Calculated properties

compound, symmetry, case, theory, volume per atom [Å3/atom]
CdHg3ZnS5, No. 160, -, DFT-LDA, 23
Sn2GeSi, Pmm2, +0.75% biaxial strain in the (001) plane, PET-OMat-S (machine-learned potential), 29
HfRu2Cd, No. 123, -, HSE06 hybrid DFT, 16
pyrochlore Lu2V2O7, No. 227, +1.2% uniaxial strain parallel to [110], HSE06 hybrid DFT, 11
Ni3InSn2, No. 191, -3% (0001) biaxial strain, DFT (PBEsol), 16
HfZr5Al3N3, No. 8, -, DFT (PBEsol), 16
C2BrNO, No. 2, at 3 GPa, DFT-LDA, 14
B2 iron monosilicide, -, +1% (110) biaxial strain, TM, 10